Computed values

According to r²SCAN+rVV10, a polar o-phase (Pca21) HfO2 (001) film with 6 layers of metal ions and vacuum on both sides (polar axis c, 1×2 cell, with 2 × (OH⁻ added on the positive face and H⁺ added on the negative face), doped with 1 Al for Hf and 1 F for O per 52 Å² cell, dopants in the outermost cation layer at the polarization's positive face) (remark: not checked against measurements) has a solution energy (taking up corundum and HF and giving off monoclinic HfO2 and H2O) of -1.353 eV per Al.